{"formula": "CoVTiB₂", "sg": "Cmmm", "xc": "r²SCAN", "V/N [Å³ per atom]": 10}
{"formula": "Co₂RbH₆", "sg": "Fd-3m", "xc": "r²SCAN", "V/N [Å³ per atom]": 8}
{"formula": "Cs₈O", "sg": "Fm-3m", "xc": "r²SCAN", "V/N [Å³ per atom]": 93}
{"formula": "Tl3MnBr5", "sg": "C2/m", "xc": "r²SCAN+U+rVV10", "V/N [Å³ per atom]": 30}
{"formula": "AlNb₂C MAX phase", "sg": "P6₃/mmc", "xc": "r²SCAN+rVV10", "V/N [Å³ per atom]": 14}
{"formula": "NiFr₃Cl₅", "sg": "C2/m", "xc": "r²SCAN+U", "V/N [Å³ per atom]": 36}
{"formula": "Be₉B₂C₄", "sg": "R3m", "xc": "r²SCAN+rVV10", "V/N [Å³ per atom]": 7}
{"formula": "Ta₅C₂S₄", "sg": "P3m1", "xc": "PBE", "V/N [Å³ per atom]": 18}
{"formula": "BaCuScS3", "sg": "Cmcm", "xc": "r²SCAN", "V/N [Å³ per atom]": 21}
{"formula": "Cu₂Co₁₅Y₂", "sg": "C2/m", "xc": "r²SCAN", "V/N [Å³ per atom]": 13}
{"formula": "Y₄Gd₂O₉", "sg": "C2/m", "xc": "PBE", "V/N [Å³ per atom]": 14}
{"formula": "AlLa₃", "sg": "Pnma", "xc": "PBE", "V/N [Å³ per atom]": 32}